Formula  Symmetry  Case  Method  Remark  Result
HfO2  P42/nmc  -  PBEsol  doubtful  nearest-neighbor distance averaged over all atoms 2.076 Å; ⟨dNN⟩ (Hf site, 4-fold coordination) 2.076 Å
BiS2Si2V  P4mm  at the lattice parameters of ScVSi2S2  PBE  -  nearest-neighbor distance averaged over all atoms 2.460 Å; ⟨dNN⟩ (Bi site, 9-fold coordination) 2.848 Å
CdNiPb8  C222  at the lattice parameters of NiCdSn8  PBEsol  -  nearest-neighbor distance averaged over all atoms 2.735 Å; mean distance between the Pb site and its first-shell neighbors 2.719 Å
ordered In0.4Al0.6P  Imm2  under biaxial strain of +2% in the (100) plane, other dimensions fixed  PBEsol  -  nearest-neighbor distance averaged over all atoms 2.430 Å; min. P–1NN distance 2.393 Å; largest P–ligand distance in the first coordination shell 2.583 Å
PbCd6HgSe8  Pm  +1.5% biaxial strain in the (001) plane, other dimensions held  PBEsol  -  nearest-neighbor distance averaged over all atoms 2.679 Å; min. Se–1NN distance 2.653 Å; largest Se–ligand distance in the first coordination shell 2.912 Å
Sb2Te3  R-3m  +4.5% [11-20] uniaxial strain, lateral dimensions fixed  PBE+D3(BJ)  -  nearest-neighbor distance averaged over all atoms 3.038 Å; min. Te–1NN distance 3.007 Å; largest Te–ligand distance in the first coordination shell 3.196 Å
C2NbSi  R3m  +1.5% [1-100] uniaxial strain, lateral dimensions fixed  PBEsol  -  nearest-neighbor distance averaged over all atoms 1.963 Å; min. Nb–1NN distance 2.045 Å; largest Nb–ligand distance in the first coordination shell 2.161 Å
La2O6S  C2/c  under biaxial strain of +1.6% in the (010) plane, other dimensions fixed  PBE  -  nearest-neighbor distance averaged over all atoms 1.896 Å; min. O–1NN distance 1.489 Å; largest O–ligand distance in the first coordination shell 2.461 Å
GeSi2N4  Pm  +1% biaxial strain in the (100) plane, other dimensions held  PBEsol  -  nearest-neighbor distance averaged over all atoms 1.765 Å; min. Si–1NN distance 1.734 Å; largest Si–ligand distance in the first coordination shell 1.784 Å
S2Se2TaW  P-6m2  applied [11-20]–[0001] shear of +3.38%  PBE+D3(BJ)  -  nearest-neighbor distance averaged over all atoms 2.500 Å; min. S–1NN distance 2.434 Å; largest S–ligand distance in the first coordination shell 2.438 Å
NNi4  P-43m  at the lattice parameters of Mn4N  PBEsol  -  nearest-neighbor distance averaged over all atoms 1.726 Å; mean distance between the Ni site and its first-shell neighbors 1.726 Å
MoTi  Cmmm  +3% [001] uniaxial strain, lateral dimensions fixed  LDA  -  nearest-neighbor distance averaged over all atoms 2.663 Å; min. Ti–1NN distance 2.663 Å; largest Ti–ligand distance in the first coordination shell 3.159 Å
FePtCo6  P4/mmm  +1.8% shear strain between [001] and [100]  PBEsol  -  nearest-neighbor distance averaged over all atoms 2.458 Å; min. Co–1NN distance 2.438 Å; largest Co–ligand distance in the first coordination shell 2.574 Å
α-Fe2O3  R-3c  under biaxial strain of +4.5% in the (0001) plane, other dimensions fixed  r2SCAN  -  nearest-neighbor distance averaged over all atoms 1.969 Å; min. O–1NN distance 1.969 Å; largest O–ligand distance in the first coordination shell 1.969 Å
CrMoN2  P3m1  -1.5% biaxial strain in the (0001) plane, other dimensions held  PBEsol  -  nearest-neighbor distance averaged over all atoms 2.048 Å; min. Mo–1NN distance 2.095 Å; largest Mo–ligand distance in the first coordination shell 2.168 Å
ordered Ta0.5Nb0.5Co3  P-6m2  +1.5% [11-20] uniaxial strain, lateral dimensions fixed  PBE  -  nearest-neighbor distance averaged over all atoms 2.491 Å; min. Ta–1NN distance 2.592 Å; largest Ta–ligand distance in the first coordination shell 2.621 Å
CoCuIn3  P3m1  +2% biaxial strain in the (11-20) plane, other dimensions held  PBE  -  nearest-neighbor distance averaged over all atoms 2.692 Å; min. In–1NN distance 2.661 Å; largest In–ligand distance in the first coordination shell 3.441 Å
Ti2NbW3Al10  P4mm  +3% biaxial strain in the (110) plane, other dimensions held  LDA  -  nearest-neighbor distance averaged over all atoms 2.703 Å; min. Ti–1NN distance 2.701 Å; largest Ti–ligand distance in the first coordination shell 2.842 Å
HfTiSi2O8  I-4m2  on the lattice of HfZrSi2O8  PBE  -  nearest-neighbor distance averaged over all atoms 1.735 Å; ⟨dNN⟩ (Ti site, 8-fold coordination) 2.180 Å
Cu3Sn  Pmmn  under biaxial strain of +1.6% in the (001) plane, other dimensions fixed  PBE  -  nearest-neighbor distance averaged over all atoms 2.667 Å; min. Cu–1NN distance 2.630 Å; largest Cu–ligand distance in the first coordination shell 3.034 Å
SrPbRu2O6  Amm2  +2.4% biaxial strain in the (001) plane, other dimensions held  PBEsol  -  nearest-neighbor distance averaged over all atoms 2.114 Å; min. Ru–1NN distance 1.961 Å; largest Ru–ligand distance in the first coordination shell 2.067 Å
BaMgO7Te2  Ama2  +3% [100] uniaxial strain, lateral dimensions fixed  r2SCAN  -  nearest-neighbor distance averaged over all atoms 2.002 Å; min. O–1NN distance 1.861 Å; largest O–ligand distance in the first coordination shell 2.086 Å
ordered Mg0.75Zn0.25O  Pm-3m  applied [001]–[110] shear of +2.25%  PBEsol  -  nearest-neighbor distance averaged over all atoms 2.114 Å; min. Mg–1NN distance 2.114 Å; largest Mg–ligand distance in the first coordination shell 2.114 Å
Ca2HfSnO6  Fm-3m  on the lattice of Sr2HfSnO6  PBE  -  nearest-neighbor distance averaged over all atoms 2.232 Å; ⟨dNN⟩ (Ca site, 12-fold coordination) 2.918 Å